First-principles data

Task: estimate the r2SCAN on r2SCAN+rVV10 geometries result for a surface Ta atom (bonded to 4 N, and to N of the adsorbate; 0.6 Å below the adsorbate-free surface's top heavy atom) beside reacted trisilylamine (split into SiH2 (on N and Ta), 3 × H (on Ta) and H4NSi2 (on N and Ta)) on bare cubic TaN(100), distorted (coverage 0.65 per nm²) (remark: the thin slab distorts; the surface is metastable, as it has a lower form; other products may be lower).
Answer: Bader atomic charge q(Ta) in the electronic ground state 1.61 e and Bader charge of Ta with the core hole (hole charge included) 1.03 e